Simulation summary

Formula, Symmetry, System, Theory, Result
In2NP, "P3m1, trigonal", -, r²SCAN, volume 20.3 Å³/atom
Cu3AgGe2Se2Te4, "P1, triclinic", -, r²SCAN, highest zone-centre vibration of the computed cell 236.8 cm⁻¹; energy of mixing from Ag2GeSeTe2 and Cu2GeSeTe2 in the Cmc21 structure 4.355 meV/atom
Al7PAs4Sb2, "R3m, rhombohedral", -, GGA-PBEsol, transverse speed of sound in a polycrystal 3.112 km/s; elastic Debye temperature 356.5 K
RuAl2, Fddd, -0.5% biaxial strain in the (100) plane, r²SCAN, "energy relative to the unstrained cell 0.902 meV/atom; mean in-plane stress, positive in tension -2.122 GPa"
LaYMo2N6, "Amm2, orthorhombic", -, HSEsol+SOC, calculated smallest direct gap 1.938 eV
Hf3ZrTi2N6, "P-6m2, hexagonal", -, MACE-MPA-0 (machine-learned potential), volume 11.1 Å³/atom
GeSi3, "P-4m2, tetragonal", "(001) plane strained biaxially by +1.5%, remaining dimensions unchanged", GGA-PBEsol, "energy relative to the unstrained cell 5.670 meV/atom; mean in-plane stress, positive in tension 2.902 GPa"
BiSbIn2O6, "R3, rhombohedral", -, GGA-PBEsol, electron effective mass 1.20 m_e